Calculated properties

Task: estimate the harmonic transition-state theory on RPBE//rev-vdW-DF2 result for the reaction CH3C(C)CHC(CH2)CH3* → CH3C(C)CHC(CH)CH3* + H* on Ru(0001).
Answer: lg(k_fwd/s⁻¹) at 200 °C 10.6, lg(k_fwd/s⁻¹) at 300 °C 11.1, lg(k_fwd/s⁻¹) at 400 °C 11.4 and log10(k_rev/s⁻¹) at 300 °C, per site at unit coverages 5.8

Task: estimate the LDA result for Y-substituted polar orthorhombic Hf₀.₅Zr₀.₅O₂ with Y on 6.25% of cation sites and 1.56% of the O sites vacant to compensate it ((111) film at -1% biaxial strain, one quasi-random Hf15Zr15Y2O63 cell) (remark: not checked against measurements).
Answer: lattice constant a 5.179 Å, unit-cell parameter b 4.997 Å and lattice constant c 5.035 Å

Q: What does r2SCAN give for a germanium self-interstitial in zinc-blende Si₀.₅Ge₀.₅ (F4̄3m) (an ordered alloy, net spin 1 μB at charge +1 and 0 μB at charge 0, in a metastable form at charge +1) (remark: one charge is never the lowest (negative U); the same atoms are lower as another defect; one vibration describes it poorly; one charge would lose its carrier to a band; from an extrapolated curve; such barriers missed their lab check, and real ones can be far lower)?
A: The Marcus activation energy for electron capture by the defect in charge state +1 is 0.14 eV and the Marcus hole-capture barrier, q = 0 is 0.10 eV.

Task: estimate the rev-vdW-DF2 result for the elementary reaction Ta(NH₂)I₄* + H* → Ta(NH₂)I₃* + HI* on ε-TaN(101̄1) with N termination (remark: this method missed its lab check; close to its periodic image, so may depend on the cell's size; the barrier may be far too high, as the path may not begin at the reactant's lowest pose; no saddle, and the path may rise further).
Answer: E_max(proposed path) − ΣE(separately adsorbed reactants) 3.32 eV

Q: What does ωB97M-V/SMD//B3LYP-D4 give for the first transition state in the aqueous oxidation of the Si-C bond of SiF3-CH3 (a cluster model of a low-k organosilicate) by H2O2 with F⁻ (3 further explicit waters, etchant at 1 mol/L, its parts already together, multistep oxidation; at this point: Si-O forms and H transfer)?
A: The WBI of the Si–C bond to the leaving group is 0.83, the IAO net charge q(Si) of the central atom is 1.96 e, the intrinsic atomic orbital (IAO) charge of the departing carbon is -0.94 e and the Wiberg bond index (WBI) for the incipient Si–O bond is 0.22.

Task: estimate the r2SCAN + a Boltzmann size-effect model result for MgCuSn (F-43m) ((001) top surface, current along [110], single crystal with fully diffuse surfaces) (remark: not checked against measurements; its bulk resistivity comes from a calculation that missed its lab check).
Answer: 295 K resistivity of a 5 nm-thick film 15.5 micro-ohm cm, 295 K resistivity of a 10 nm-thick film 11.2 micro-ohm cm and 295 K resistivity of a 20 nm-thick film 8.57 micro-ohm cm

Task: estimate the HSE06 on r2SCAN geometries result for an O atom (bonded to 1 In and 2 Ga; 2.52 Å from the defect) at an O vacancy holding one H (charge -1; as H on metal; the missing O was bonded to 3 In and 1 Ga; nearest metals Ga at 2.0 Å, Ga at 2.2 Å, In at 2.3 Å, In at 2.3 Å and In at 2.9 Å) in InGaZnO₄ in the amorphous state (remark: such values missed their lab check; a learned potential made the glass; metals trap two of the electrons, and in HSE06 such forms are almost never as stable as charge +1; includes a lasting rearrangement of the glass).
Answer: C_Q(¹⁷O) 6.79 MHz

Task: estimate the RPBE at r2SCAN's lattice result for the tellurium–hydrogen complex (Te_Si–Hᵢ) in elemental silicon (charge +1, C3v symmetry, local vibrational mode: the highest of 2, mainly a stretch of Si-H).
Answer: harmonic frequency calculated in the 64-atom host supercell with one k-point 1814 cm⁻¹

Task: estimate the PBE0-D3(BJ)//ωB97X-D3(BJ) result for the gas-phase dissociative ionization e⁻ + GeF3(NH2) → GeF3⁺ + NH2 + 2 e⁻ (remark: not checked against measurements).
Answer: minimum energy thermochemically required for the reaction at 0 K 13.88 eV

Q: What does HSE06 give for oxygen vacancy (V_O) close to the interface between amorphous Al₂O₃ and amorphous SiO₂ (5.4 Å into the amorphous Al2O3 from interface 2, at a site bonded to 2 Al) (remark: one site in one model; a nearby site is lower; a lower state of another sort isn't counted; includes a wider rearrangement of the stack; not converged with the cell's size; a lower structure may be missing; this method missed its lab check; includes rebonding)?
A: The mass-weighted displacement ΔQ between charge states +2 and 0 is 29.6 amu^½ Å.

Q: What does r2SCAN-D4//ωB97X-D3(BJ) give for the gas-phase dissociation Zr(OEt)3 → Zr(OEt)2 + OEt (remark: not checked against measurements; a ground state's spin is unsure; a structure keeps a stray imaginary mode)?
A: The 0 K bond dissociation energy is 5.03 eV.

Q: What does rev-vdW-DF2 give for the reaction Al(C2H5)* + H* → Al* + C2H6* on Al/Co-terminated CoAl(110) (remark: this method puts whole depositions too far uphill)?
A: The reaction energy at infinite separation of the adsorbed species is 0.86 eV.

Q: What does RPBE give for C diffusion in bulk Rh (remark: the same calculation in r2SCAN missed its lab check)?
A: The migration barrier of the interstitial C is 1.54 eV.

Task: estimate the transition-state theory on PBEsol result for a single Ru atom adsorbed on Pd(100) (remark: the same calculation in r2SCAN+rVV10 missed its lab check on barriers; the prefactor is assumed, and may be tenfold off).
Answer: rate per path of the adatom exchange mechanism with a surface-layer atom at 25 °C 18000 s⁻¹, rate per path of the adatom exchange mechanism with a surface-layer atom at 100 °C 810000 s⁻¹, rate per path of the adatom exchange mechanism with a surface-layer atom at 250 °C 6.3e+07 s⁻¹ and rate per path of the adatom exchange mechanism with a surface-layer atom at 400 °C 7.1e+08 s⁻¹

Q: What does r2SCAN give for an O atom (bonded to 1 In, 1 Ga and 2 Zn; 2.73 Å from the defect) at an O vacancy holding one H (charge -1; as H on metal; the missing O was bonded to 3 In and 1 Zn; nearest metals In at 2.0 Å, In at 2.1 Å, Zn at 2.3 Å, In at 2.5 Å and Zn at 3.3 Å) in In-Ga-Zn oxide (amorphous, 2:1:1 metal atomic ratio) (remark: not checked against measurements; a learned potential made the glass; it may ionize in a larger cell; metals trap two of the electrons, and in HSE06 such forms are almost never as stable as charge +1; includes a lasting rearrangement of the glass; without the cell's charged background, about 0.2 eV higher per unit of positive charge; with the core hole its sign may differ)?
A: The initial-state O 1s core-level shift (CLS) from the mean O binding energy in the defect-free film is 0.00 eV and the initial-state contribution to the O 1s binding energy shift, referenced to the same atom with no defect present is -0.35 eV.

Q: What does PBEsol (partly with r2SCAN force constants) + T-matrix and Boltzmann transport give for a substitutional chlorine atom in cubic diamond (carbon) (charge -1, 2 unpaired electrons, no free-carrier scattering, 1e20 defects/cm³) (remark: the same calculation in r2SCAN missed its lab check on dopants that give free carriers; leaves out scattering by the defect's spin or reorientation; from a small supercell, whose images affect the defect strongly; the force constants are rough)?
A: The mean rate of pure mass-difference scattering of phonons by defects at 4 THz is 0.19 ns⁻¹, the mean rate of pure mass-difference scattering of phonons by defects at 6 THz is 1.2 ns⁻¹, the mean rate of pure mass-difference scattering of phonons by defects at 8 THz is 5.5 ns⁻¹, the mean rate of pure mass-difference scattering of phonons by defects at 12 THz is 94 ns⁻¹, the mean rate of pure mass-difference scattering of phonons by defects at 16 THz is 120 ns⁻¹ and the mean rate of pure mass-difference scattering of phonons by defects at 24 THz is 67 ns⁻¹.

Task: estimate the rev-vdW-DF2 on r2SCAN+rVV10 geometries result for the reaction Si-O + H2 → Si-H + H-O of one molecule with one Si-O bond in amorphous SiO2 with one OH group to six Si (modelled as Si36O75H6) (at one 1.61 Å bond picked as typical, with the attacked Si bonded to 4 O, and the leaving O to 2 Si at an angle of 134° to the bond) (remark: barely checked against measurements; the glass is a bond-switching model; probably about 0.2 eV too low, to judge by coupled cluster on molecules).
Answer: barrier height ΔE‡ relative to the infinitely separated molecule and glass 2.41 eV and reaction barrier measured from the molecule's most stable state beside the bond 2.55 eV

Task: estimate the B2GP-PLYP-D3(BJ)//ωB97X-D3(BJ) result for the gas-phase dissociative electron attachment e⁻ + AlMe2(CF3) → AlMe(CF3) + CH3⁻ (remark: not checked against measurements).
Answer: minimum energy thermochemically required for the reaction at 0 K 3.54 eV

Q: What does ωB97M-V//ωB97X-D3(BJ) give for [Ta(NH₂)]⁺ → [NH₂]⁺ + Ta (gas phase) (remark: not checked against measurements; a ground state's spin is unsure; an atom's spin-orbit lowering may be too small)?
A: The 0 K dissociation energy is 7.96 eV.

Task: estimate the r2SCAN+rVV10 result for H2 adsorbed on Mo(110) surface covered by half a monolayer of oxygen on triply coordinated sites in a (2×1) pattern (1.12 nm² cell).
Answer: nearest-neighbour distance from the molecule's H to surface Mo 1.92 Å, largest adsorption-induced H–H bond stretch in the molecule 14 % and sum of the Bader net atomic charges over the adsorbed molecule -0.11 e

Q: What does r2SCAN-D4//ωB97X-D3(BJ) give for the gas-phase dissociative ionization e⁻ + FeCl2(CO)4 → FeCl2(CO)3 + CO⁺ + 2 e⁻ (remark: not checked against measurements; a ground state's spin is unsure)?
A: The minimum energy thermochemically required for the reaction at 0 K is 15.49 eV.

Task: estimate the transition-state theory with Eckart tunneling on CCSD(T)//ωB97X-D3(BJ) result for the gas-phase ligand-exchange reaction WF₆ + AlCl₃ → WClF₅ + AlCl₂F (remark: not checked against measurements; a lower saddle may exist; its basis overbinds saddles with such heavy atoms, so the barrier is probably too low).
Answer: base-10 logarithm of the limiting high-pressure rate constant k_∞ in cm³ molecule⁻¹ s⁻¹ at 100 °C -20.0, base-10 logarithm of the limiting high-pressure rate constant k_∞ in cm³ molecule⁻¹ s⁻¹ at 200 °C -19.0, base-10 logarithm of the limiting high-pressure rate constant k_∞ in cm³ molecule⁻¹ s⁻¹ at 300 °C -18.3 and base-10 logarithm of the limiting high-pressure rate constant k_∞ in cm³ molecule⁻¹ s⁻¹ at 400 °C -17.7

Q: What does r2SCAN give for an O atom (bonded to 2 In and 1 Ga; 3.15 Å from the defect) at an O vacancy (charge 0; the missing O was bonded to 1 In and 2 Ga; nearest metals In at 1.1 Å, Ga at 1.5 Å, Ga at 3.2 Å, Ga at 3.3 Å and Ga at 3.4 Å) in In-Ga-Zn oxide (amorphous, 1:4:1 metal atomic ratio) (remark: not checked against measurements; a learned potential made the glass; includes a lasting rearrangement of the glass; with the core hole its sign may differ)?
A: The initial-state O 1s core-level shift (CLS) from the mean O binding energy in the defect-free film is 0.17 eV and the initial-state contribution to the O 1s binding energy shift, referenced to the same atom with no defect present is 0.05 eV.

Q: What does r2SCAN+rVV10 give for the reaction C5H9O2* + H2 → tBuCOOH + H* at a full inhibitor layer of pivalic acid (bound by tBuCOOH + NH2* → C5H9O2* + NH3; 3.4 per nm²) on a-Si₃N₄ with 4.3 NH₂/nm² and 4.3 NH/nm² (1.16 nm² cell) (remark: this method missed its lab check on layers' densities and losses; a higher saddle may lie on the way; its edge-sharing tetrahedra may be unusually reactive; one patch of a glass that a learned potential made; the slab has a lower form)?
A: The transition-state energy relative to the separated reactants is 1.81 eV and the maximum activation energy from any minimum along the reaction path is 1.77 eV.